DFT results

r2SCAN+rVV10//rev-vdW-DF2 predicts that the reaction Rh(cod)(Cp)* + O* → Rh(cod)* + cyclo[CH(O)CHCHCHCH]* on Rh(111) (cod: 1,5-cyclooctadiene) (remark: the same calculation in rev-vdW-DF2 missed its lab check; the energy of spin polarization is rev-vdW-DF2's; only an estimate, as no saddle converged; the slab's lower magnetic state isn't used) has a transition-state energy relative to the separately adsorbed reactants of 1.10 eV.
B3LYP-D4/C-PCM with 12 explicit outer waters predicts that [Ru(C3H5O3)(H2O)4]2+ (solvent: water) (octahedral, doublet, ligand bound by 1 alcohol OH and 1 carboxyl O, protonated at coordinated alcohol O; ligand, in any protonation state: L-lactate) (remark: a structure keeps a stray imaginary mode) has a mean ruthenium–carboxyl oxygen bond length of 1.993 Å, a mean bond length from Ru to the ligand's alcohol OH of 2.071 Å, a d_avg(Ru–OH₂) of 2.062 Å, a H-bond count with outer waters (solute as donor) of 9 and a H-bond count with outer waters (solute as acceptor) of 1.
r2SCAN+rVV10 with HSE06 band edges gives In on Mo's site in 3R-MoS2 [R3m] (remark: a charge may not be stable; this method missed its lab check) a minimum stable charge q_min of -3 e.
B3LYP-D4/C-PCM predicts that the reaction of NH3 with WO2(OH)–OWO2OH (model compound for WO3) that cleaves the W–O linkage in aqueous solution (extra explicit waters: 3, etchant: 1 M, path: new group binds to the metal first) (remark: this method missed its lab check; the metal has fewer neighbors than in many solids, so may react far more easily than its film; the metal may hold too few waters; ωB97M-V's barriers on metals are below measured ones; forms with a further bridge, which can be much lower, were left out) has a Gibbs free energy increase at 25 °C between the two points that define the ωB97M-V barrier of 82.7 kJ mol⁻¹.
RPBE ΔSCF on r2SCAN+rVV10 geometries predicts that a Se atom (bonded to 3 Ru of the surface) of reacted H2Se (split into Se (on Ru) and 2 × H (on Ru)) on bare Ru(0001) (coverage 0.99 per nm²) (remark: not checked against measurements; other products may be lower) has a Se 3d5/2 binding energy shift relative to Se bonded to 2 H in gas-phase H2Se, with the work function of the adsorbate-free surface added of -3.58 eV.
HSE06 on r2SCAN geometries gives an O atom (neighbours Ga at 1.86 Å (which has 4 O), Ga at 1.87 Å (3 O), Zn at 2.10 Å (5 O); 3.18 Å from the defect) at an O vacancy (charge +1; the missing O was bonded to 2 Ga and 1 Zn; nearest metals Ga at 1.7 Å, Zn at 2.6 Å, Zn at 3.1 Å, Ga at 3.2 Å and Zn at 3.5 Å) in In-Ga-Zn oxide (amorphous, 1:3:6 metal atomic ratio) (remark: a learned potential made the glass; this form is never the stable one in HSE06) an atomic s spin population ρ_s in the PAW sphere of 0.008 electrons and a p-orbital spin population in the atom's PAW sphere of 0.042 electrons.
r²SCAN gives an In atom (bonded to 5 O; to 6 O without the defect; 2.56 Å from the defect) at an O vacancy (charge +2; the missing O was bonded to 3 In and 1 Ga; nearest metals In at 2.4 Å, In at 2.6 Å, Ga at 2.7 Å, In at 3.0 Å and Zn at 3.6 Å) in InGaZnO4 (amorphous, low density, 4.75 g/cm³) (remark: not checked against measurements; a learned potential made the glass; the structure isn't a minimum in HSE06; includes a lasting rearrangement of the glass; without the cell's charged background, about 0.2 eV higher per unit of positive charge; with the core hole its sign may differ) a ΔE_B(In 1s, initial state) with respect to the pristine-film In average of -0.05 eV and an initial-state ΔBE(In 1s) vs. the same atom without the defect of 0.38 eV.
PBEsol on r2SCAN+rVV10 geometries gives a proton bound to O at the 180° domain wall on (11-20) in R3c LiNbO3 (the Y wall, charge +1, defect at (0.25, 0.625, 0.875) of the non-polar parent's rhombohedral cell, one defect per 82 Å² of wall) (remark: not checked against measurements; the defect changes its form as the wall passes; uncorrected for its images' field, which can attract the wall) a defect binding energy at the domain wall, where positive values favor binding of 0.067 eV and a defect energy offset between the two domains, magnitude of 0.013 eV.
r²SCAN predicts that off-center C on Si's site in Mo3Si [Pm-3n] has a ΔV_rel, 216-site supercell of -3.8 Å³, a minimum interatomic distance between the defect atom and Mo of 2.15 Å, a displacement of the C defect atom from its site center of 0.67 Å and a Bader charge of the C defect atom of -1.25 e.
r2SCAN+rVV10 predicts that PhSH adsorbed on dried amorphous SiO2, with strained, exposed Si and 1.4 free OH per nm² (undissociated, 0.69 molecules/nm²) (remark: one small patch, and a learned potential made the glass; the surface is metastable, as it has a lower form) has a d_min(S_ads-Si_surf) of 2.35 Å and a largest change in S-C bond length on adsorption of 0.024 Å.
ωB97X-D3(BJ) predicts that gaseous IrHF3⁻ (triplet, anion of: trifluorohydridoiridium) has a minimum Hirshfeld spin population on any F atom of 0.05 and a highest Hirshfeld-partitioned spin population at a single F center of 0.16.
HSE predicts that Mg and Sn co-doped wurtzite AlN (25% and 25% of cation sites, respectively) (fully relaxed, single Al24Mg12Sn12N48 SQS) has a c-axis longitudinal speed of sound under open-circuit conditions of 8.37 km s⁻¹.
ωB97M-V/SMD//B3LYP-D4 with 12 explicit outer waters gives the aqueous equilibrium [Co(C2H3N3)(H2O)5]³⁺ ⇌ [Co(C2H3N3)(OH)(H2O)4]²⁺ + H⁺ (ligand, in any protonation state: 1,2,4-triazole) (remark: this method missed its lab check; the method's mean absolute error on like measurements is 1.6 log units) a pKa (25 °C) of 3.9 and a standard reaction Gibbs energy at 25 °C of 22.2 kJ mol⁻¹.
transition-state theory on r2SCAN+rVV10 gives the reaction [S]* + MoCp2H2 → H* + [S]MoH(C5H5)2* (MoCp2H2 = bis(cyclopentadienyl)dihydridomolybdenum) at a full inhibitor layer of butanethiol (bound by BuSH → C4H9* + S* + ½ H2; 2.7 per nm²) on clean W(110) surface (surface cell area 1.48 nm², p = 10 Pa) (remark: not checked against measurements; a spectator ligand has slipped on or left its metal; with estimated vibrations) a log10 of the prefactor of the reaction from the adsorbed state in s⁻¹ at 250 °C of 12.2 and a log10 of the rate constant from the adsorbed state in s⁻¹ at 250 °C of -14.6.
r2SCAN+rVV10//rev-vdW-DF2 gives the dissociation of adsorbed MoF2 into adsorbed MoF and F on Mo(321) (remark: this method puts whole depositions too far uphill) a ΔE_rxn (species adsorbed separately) of -0.66 eV.
harmonic transition-state theory on r2SCAN+rVV10//rev-vdW-DF2 gives the reaction CF2CO* → CF2* + CO* on Ir(211) (remark: the same calculation in rev-vdW-DF2 missed its lab check on barriers) a log₁₀ of the forward rate constant k_f (s⁻¹) at 200 °C of 11.3, a log₁₀ of the forward rate constant k_f (s⁻¹) at 300 °C of 11.9, a log₁₀ of the forward rate constant k_f (s⁻¹) at 400 °C of 12.4, a log10(k_rev/s⁻¹) at 300 °C, per site at unit coverages of -5.0 and a log10 of the reaction probability per gas-surface collision at 300 °C of 0.0.
r²SCAN gives interstitial H in NiSi [Pnma] (another low site, H next to 2 Ni and 2 Si, 1.58 Å from the nearest ideal Ni site) (remark: not checked against measurements) a relative energy E_rel with respect to the site most favoured by r2SCAN (H with 3 Ni and 2 Si neighbours, no zero-point correction) of 0.25 eV.
RPBE//rev-vdW-DF2 predicts that SiHOC(CH3)(CHC(CH3)(O))* on mixed Co/Si-terminated CoSi(100) (remark: the same calculation in rev-vdW-DF2 missed its lab check) has a reaction energy of formation from gaseous CH4, H2O, SiH4 and H2 of 5.56 eV.
harmonic transition-state theory on RPBE//rev-vdW-DF2 predicts that the elementary step CH3NH2(ad) → CH3(ad) + NH2(ad) on HfSi(210) terminated by Si atoms (axis order b < c < a) has a log₁₀ of the forward rate constant k_f (s⁻¹) at 200 °C of -11.0, a log₁₀ of the forward rate constant k_f (s⁻¹) at 300 °C of -6.9, a log₁₀ of the forward rate constant k_f (s⁻¹) at 400 °C of -3.9, a log10(k_rev/s⁻¹) at 300 °C, per site at unit coverages of -2.7 and a log10 of the reaction probability per gas-surface collision at 300 °C of -16.0.
ωB97X-D3(BJ) gives the ligand-exchange pathway from YCl3 + BH3 to YHCl2 + BH2Cl in the gas phase an entropy of reaction at 298 K and 1 bar of 27.1 J/(mol K) and a zero-point energy difference (products minus reactants) of -4.1 kJ mol⁻¹.
B3LYP-D4/C-PCM gives the third transition state in the aqueous cleavage of the In-As bond of InCl2(H2O)-AsH2 (a cluster model of InAs) by H3PO4 (3 further explicit waters, etchant at 1 mol/L, a path on which the metal first binds the new group; at this point: In-As breaks) an In–As distance to the leaving group of 3.699 Å and an absolute value of the imaginary frequency of 62 cm^-1.
PW6B95-D3(BJ)//ωB97X-D3(BJ) (ωB97X-V for some structures) predicts that the gas-phase reaction Ru(cymene) + Si(NH2)4 → RuH(NHSi(NH2)3)(cymene) (second reactant: a molecular model of an amino group; surface modeled: silicon nitride; cymene: p-cymene) (remark: not checked against measurements; another of the model's groups binds in the highest saddle, which may lie too low) has a ΔH‡ (298 K, singlet path, vs. separated reactants) of -89.5 kJ mol⁻¹.
CCSD(T)//PBE0-D3(BJ) predicts that the gas-phase reaction ZnMe(OMe) → ZnHMe + HCHO (remark: not checked against measurements) has a single-step barrier height in enthalpy at 298 K of 155.4 kJ mol⁻¹.
rev-vdW-DF2 gives CH3CH(CH3)O* + NH3* -> CH3CH(CH3)OH* + NH2* on N/Ti-terminated TiN (100) (remark: the saddle has no imaginary mode on a rigid slab) a stretched N-H bond length in the TS geometry (bond breaking) of 1.63 Å, a r(O···H) of the newly forming bond in the transition structure of 1.08 Å, a net adsorbate charge at the transition state from Bader analysis of -0.68 e and a zero-point energy contribution to the forward activation barrier of -0.07 eV.
LC-ωPBE-D3(BJ)/SMD//B3LYP-D4 gives aqueous-phase silicon–oxygen bond cleavage by F⁻ in hydrogen silsesquioxane modeled as the SiH(OSiH3)2–OSiH3 cluster (3 additional explicit water molecules, 1 M etchant, associative mechanism) (remark: this method missed its lab check; in ωB97M-V/SMD it lies below a neighboring minimum, so is no barrier from that side) a G(TS1) − G(separated reactants) for Si–F formation at 25 °C of 48.5 kJ mol⁻¹.
transition-state theory on optB88-vdW//r2SCAN+rVV10 predicts that the reaction [C4H9O3P]H* + HfCl4 → [C4H9O3P]HfCl3* + HCl at a full inhibitor layer of butylphosphonic acid (bound by BuPO3H2 + OH* → PC4H10O3* + H2O; 3.4 per nm²) on amorphous MoO3 with an OH density of 4.1 nm⁻², as a model of native Mo oxide (surface cell area 1.46 nm², p = 10 Pa) (remark: not checked against measurements; a chelated product may be lower; from a constrained structure, not a true saddle; one patch of a glass that a learned potential made; with estimated vibrations) has a log10(k_rev/s⁻¹) at 250 °C of 10.2.
r2SCAN+rVV10 on rescaled rev-vdW-DF2 geometries predicts that a single Cl_Si defect 4.4 Å beneath the Si-terminated t-WSi2(112) surface (remark: the same calculation in rev-vdW-DF2 missed its lab check on pure metals) has a substitution energy of Cl for Si (Cl referenced to gas-phase HCl minus ½ H2, Si to solid Si) of 4.28 eV.
LC-ωPBE-D3(BJ)/SMD//B3LYP-D4 with no outer waters predicts that the aqueous conversion of [Al(C4H4O6)(H2O)4]⁺ (octahedral, singlet, ligand bound by 1 alcohol O and 1 carboxyl O, protonated at alcohol O and carboxyl O) to [Al(C4H4O6)(H2O)5]⁺ (octahedral, singlet, ligand bound by 1 carboxyl O, protonated at alcohol O ×2) (balanced by liquid water; ligand, in any protonation state: L-tartrate) (remark: not checked against measurements) has a ΔG°(25 °C) of 25.6 kJ mol⁻¹.
r²SCAN gives the (-201) twin boundary in β-Ga2O3 (remark: from thin grains and few k-points, so it can be tenths of an eV off) a highest occupied eigenvalue relative to the bulk VBM of 0.09 eV and a lowest unoccupied state relative to the bulk CB minimum of -0.02 eV.
r2SCAN+rVV10 predicts that a supported Mn_2 cluster on a single layer of WSe2 (before reaction with the surface) (remark: this method missed its lab check; the heaped form may be barely stable, or a saddle) has an energy of the heaped or upright form less the flat-lying form of 0.52 eV.
rev-vdW-DF2 gives an adlayer of (CH3)3CN on Al-terminated Al3Ta(110) (1.4 nm² cell) (remark: not checked against measurements) an E_f/adsorbate (mean) at 0.7 per nm², gas references CH4, NH3 and H2 of 1.54 eV, an E_f/adsorbate (mean) at 1.4 per nm², gas references CH4, NH3 and H2 of 1.50 eV, an E_f/adsorbate (mean) at 2.2 per nm², gas references CH4, NH3 and H2 of 1.67 eV, an E_f/adsorbate (mean) at 2.9 per nm², gas references CH4, NH3 and H2 of 1.76 eV, an E_f/adsorbate (mean) at 3.6 per nm², gas references CH4, NH3 and H2 of 2.02 eV and an E_f/adsorbate (mean) at 4.3 per nm², gas references CH4, NH3 and H2 of 2.28 eV.
DFT-LDA gives wurtzite Al0.75Sc0.25N doped with Ge (6.25% of cation sites), charge-compensated by cation vacancies (2.08% of cation sites) (fully relaxed, single Al32Sc12Ge3N48 SQS) a static dielectric constant perpendicular to c at fixed strain of 9.69 and a static dielectric constant along c at fixed strain of 12.85.